tetragonal calcium palladium platinum arsenide (Ca2PdPt3As4) (P-4m2); DFT (r2SCAN); CIE 1976 lightness: 75; a*: 7; b* value: 16; C* value in CIELAB color space: 18
tetragonal palladium indium antimonide (Pd6InSb) (P4/mmm); DFT (r2SCAN); volume-normalised absorption cross-section of a small spherical particle in water over 400–700 nm: 14 μm²/μm³; volume-normalised absorption cross-section of a small spherical particle in water over 700–1350 nm: 3.0 μm²/μm³